First-principles data

| Formula | Space group | Case | Functional | ⁶⁹Ga quadrupole coupling constant [MHz] | Local spin population from Voronoi analysis [electrons] |
|---|---|---|---|---|---|
| beta-Ga2O3 | C2/m | Al on Ga's site next to Ca on Ga's site, charge +1, spin 1, on the Ga site with 6 O at a mean 2.00 Å and the Ga site with 6 O at a mean 2.00 Å, about C1 symmetry, nucleus: Ga with 4 O at 1.80 to 1.90 Å, 1.9 Å from the atom with the most spin | PBEsol on HSE06 geometries | 27.1 | -0.003 |
| wurtzite GaN | P6₃mc | (O_{N} + Mn_{Ga}) complex, charge 0, spin 5/2, about Cs symmetry, nucleus: Ga with 4 N at 1.90 to 1.96 Å, 3.2 Å from the atom with the most spin | r2SCAN on HSE06 geometries | -10.8 | 0.010 |